First-principles data

r2SCAN meta-GGA run on Fe15GaGe4 (P4/mmm), (100) surface finished: surface energy γ = 2.1 J/m^2
r2SCAN+rVV10 run on SnIn4S8 (R3m), (11-23) slab finished: surface energy γ = 0.4 J/m^2
r2SCAN+rVV10 run on SnIn4Se8 (R3m), (01-12) slab finished: surface energy γ = 0.3 J/m^2
r2SCAN meta-GGA run on Sc2C (P-3m1), (01-12) slab finished: surface energy γ = 1.3 J/m^2
r2SCAN meta-GGA run on Fe4CoSiB2 (I4/mcm), (105) surface finished: surface energy γ = 2.4 J/m^2
r2SCAN+rVV10 run on ZnCs3Br5 (I4/mcm), (301) slab finished: surface energy γ = 0.2 J/m^2
r2SCAN+rVV10 run on FeCd8Hg3Te12 (P1), (10-1) slab finished: surface energy γ = 0.3 J/m^2
r2SCAN+rVV10 run on CdZnSn2As4 (I-4), (211) surface finished: surface energy γ = 0.8 J/m^2
r2SCAN meta-GGA run on MgBaPF (P4/nmm), (101) slab finished: surface energy γ = 0.7 J/m^2
r2SCAN+rVV10 run on Ca2AgZn3 (Cm), (11-2) surface finished: surface energy γ = 1.0 J/m^2
r2SCAN meta-GGA run on Pd4CaAs2 (P42/mnm), (201) slab finished: surface energy γ = 1.1 J/m^2
r2SCAN+rVV10 run on LaGe (Pnma), (211) slab (remark: perhaps lowered by a distortion) finished: surface energy γ = 1.0 J/m^2